Ta on Pd's site in amorphous Pd80Si20 (mean over sites) was studied in PBEsol on r2SCAN geometries (remark: the same calculation in r2SCAN missed its lab check; a learned potential made the glass; some hops differ from the host atom's; sites were chosen for an easy hop of the host's atom), where its difference in vacancy-mediated diffusion activation energy from Pd self-diffusion, taken as barrier difference less vacancy binding energy equals 0.44 eV.

Within RPBE on r2SCAN geometries, substitutional Au on the Pd site in amorphous Pd$_{80}$Si$_{20}$ (arithmetic mean over sites) (remark: the same calculation in r2SCAN missed its lab check; a learned potential made the glass; sites were chosen for an easy hop of the host's atom) is found to have a difference in vacancy-mediated diffusion activation energy from Pd self-diffusion, taken as barrier difference less vacancy binding energy of -0.22 eV.